Formula  Space group  System  Functional  Result  experiment
PtTe$_{2}$  P-3m1, trigonal  -  r2SCAN+rVV10  density 9.97 g/cm³; cohesive energy 4.14 eV/atom; states at Fermi level 0.403 per eV per atom  density = 10.16 g/cm³ (moncheite)
Rb$_{2}$RuO$_{4}$  Pnma, orthorhombic  -  r²SCAN  density 4.01 g/cm³; energy above competing phases -60 meV/atom; cohesive energy 4.21 eV/atom  -
Bi$_{24}$NbAs$_{7}$S$_{48}$  P1, triclinic  -  r2SCAN+rVV10  density 5.80 g/cm³; energy above competing phases 60 meV/atom; cohesive energy 3.32 eV/atom  -
Ba2Ag2Te3  C2/m  -  SCAN  density 6.19 g/cm³  -
Li$_{3}$Mn$_{4}$Fe$_{2}$O$_{12}$  P-1, triclinic  -  r²SCAN  density 4.31 g/cm³; energy above competing phases 21 meV/atom; cohesive energy 4.95 eV/atom  -
ScAsS  Pnma, orthorhombic  -  r²SCAN  density 4.26 g/cm³; energy above competing phases 111 meV/atom; cohesive energy 4.75 eV/atom  -
Hg$_{3}$Al$_{2}$Se$_{6}$  C2, monoclinic  -  r²SCAN  density 6.31 g/cm³; energy above competing phases 13 meV/atom; cohesive energy 2.77 eV/atom  -
Sr$_{2}$F$_{5}$  Ibam, orthorhombic  -  r2SCAN+rVV10  density 4.66 g/cm³; energy above competing phases 17 meV/atom; cohesive energy 4.86 eV/atom; states at Fermi level 0.10 per eV per atom  -
Y$_{2}$Zr$_{3}$Ge$_{4}$  Pnma, orthorhombic  -  LDA  density 6.90 g/cm³; energy above competing phases 9 meV/atom; states at Fermi level 0.80 per eV per atom  -
YPd$_{6}$Si$_{4}$  P-6m2, hexagonal  -  r²SCAN  density 8.29 g/cm³; energy above competing phases 14 meV/atom; cohesive energy 5.11 eV/atom; states at Fermi level 0.37 per eV per atom  -
ScTaN$_{2}$  P4/mmm, tetragonal  -  r²SCAN  density 9.79 g/cm³; energy above competing phases 194 meV/atom; cohesive energy 7.06 eV/atom; states at Fermi level 0.31 per eV per atom  -
Mn$_{3}$CrSe$_{6}$  R-3, rhombohedral  -  r2SCAN+rVV10  density 5.56 g/cm³; energy above competing phases 38 meV/atom; cohesive energy 3.80 eV/atom; states at Fermi level 0.35 per eV per atom  -
Ag$_{2}$W$_{2}$O$_{7}$  P-1, triclinic  -  r2SCAN+rVV10  density 7.89 g/cm³; energy above competing phases -4 meV/atom; cohesive energy 5.68 eV/atom  -
Hg2CdTeSe2  Cmc21  -  r2SCAN+rVV10  density 7.20 g/cm³; energy above competing phases 43 meV/atom; cohesive energy 2.12 eV/atom  -
orthorhombic Bi$_{2}$S$_{3}$  -  -  r2SCAN+rVV10  density 6.81 g/cm³; energy above competing phases -83 meV/atom; cohesive energy 3.32 eV/atom  density = 6.78 g/cm³ (orthorhombic, 298 K), cohesive energy = 1393.7 kJ/mol, or 2.8889 eV per atom (298 K, standard enthalpy of atomisation)
Mg$_{3}$Rh$_{2}$Al  Fd-3m, cubic  -  r²SCAN  density 5.08 g/cm³; energy above competing phases 16 meV/atom; cohesive energy 3.89 eV/atom; states at Fermi level 0.29 per eV per atom  -
HfTaGe  Pnma, orthorhombic  -  r²SCAN  density 13.23 g/cm³; energy above competing phases -50 meV/atom; cohesive energy 6.71 eV/atom; states at Fermi level 0.44 per eV per atom  -
NiGeO$_{3}$  R-3, rhombohedral  -  r2SCAN+U  density 6.18 g/cm³; energy above competing phases 25 meV/atom  -
SrMg11Pd  C2/m  -  r²SCAN  density 2.52 g/cm³; energy above competing phases 25 meV/atom; cohesive energy 2.05 eV/atom; states at Fermi level 0.54 per eV per atom  -
TiGe  Pnma  no spin  r²SCAN  density 6.28 g/cm³; cohesive energy 4.91 eV/atom; states at Fermi level 0.218 per eV per atom  TiGe (orthorhombic, Pmm2): density = 5.86 g/cm³
MnPtBe$_{2}$  Fm-3m, cubic  -  r²SCAN  density 10.08 g/cm³; energy above competing phases 4 meV/atom; cohesive energy 4.70 eV/atom; states at Fermi level 0.27 per eV per atom  -
Zr$_{3}$Zn$_{5}$  P4/mmm, tetragonal  -  r2SCAN+rVV10  density 7.33 g/cm³; energy above competing phases 135 meV/atom; cohesive energy 3.53 eV/atom; states at Fermi level 0.65 per eV per atom  -
Sr$_{3}$Ga$_{2}$O$_{6}$  P1, triclinic  -  r²SCAN  density 4.65 g/cm³; energy above competing phases 35 meV/atom; cohesive energy 5.19 eV/atom  -
Sc$_{4}$Ni$_{2}$Hg$_{5}$  I4/mmm, tetragonal  -  r²SCAN  density 9.95 g/cm³; energy above competing phases 122 meV/atom; cohesive energy 2.84 eV/atom; states at Fermi level 0.50 per eV per atom  -